Computed values

When trigonal Cd2MgSe3 [P3m1] (+1.5% uniaxial strain along [1-100]) is calculated with GGA-PBE, the hole mass (harmonic mean over directions) is 0.263 m_e and the uniaxial stress, positive in tension is 0.665 GPa.
When hexagonal ordered In0.5Ga0.5S [P-6m2] is calculated with r²SCAN+rVV10, the hole mass (harmonic mean over directions) is 0.462 m_e.
When β-SrCN2 [R-3m] is calculated with TASK, the hole mass (harmonic mean over directions) is 1.135 m_e.
When orthorhombic ordered Ge1.5Si1.5N4 [Imm2] is calculated with GGA-PBE, the hole mass (harmonic mean over directions) is 0.760 m_e.
We ran MS2 on hexagonal Y2ScAlO6 [P-6m2] (at 6 GPa) and found that its hole mass (harmonic mean over directions) is 1.397 m_e.
We ran GGA-PBEsol on MgCdZn4O6 [P3m1] (+1.5% uniaxial strain along [1-100], other dimensions held) (remark: doubtful: the gap is so narrow that the bands may be inverted) and found that its hole mass (harmonic mean over directions) is 0.545 m_e.
We ran LDA on monoclinic ordered Mg0.2Zn0.8O [Cm] and found that its hole mass (harmonic mean over directions) is 0.542 m_e.
When wurtzite AlSb (+1.5% biaxial strain in the (0001) plane) is calculated with LDA, the hole mass (harmonic mean over directions) is 0.186 m_e, the energy relative to the unstrained cell is 4.763 meV/atom and the mean in-plane stress, positive in tension is 1.775 GPa. In the lab, unstrained AlSb (F-43m) shows a hole mass of 0.39 m_e.
We ran LDA on tetragonal Cs2NaLaCl6 [P4/mmm] (at 8 GPa) (remark: doubtful) and found that its hole mass (harmonic mean over directions) is 2.808 m_e.
When orthorhombic La3NbO7 [Cmcm] (+2.4% uniaxial strain along [100]) is calculated with r²SCAN, the hole mass (harmonic mean over directions) is 1.980 m_e, the energy relative to the unstrained cell is 4.644 meV/atom and the uniaxial stress, positive in tension is 4.303 GPa.
We ran vdW-DF-cx on cubic K3LaI6 [Fm-3m] (on the lattice of K3LaBr6) (remark: doubtful) and found that its hole mass (harmonic mean over directions) is 0.972 m_e.
We ran GLLB-SC on trigonal Ga5AlP6 [P3m1] (+0.5% uniaxial strain along [1-100]) and found that its hole mass (harmonic mean over directions) is 0.308 m_e.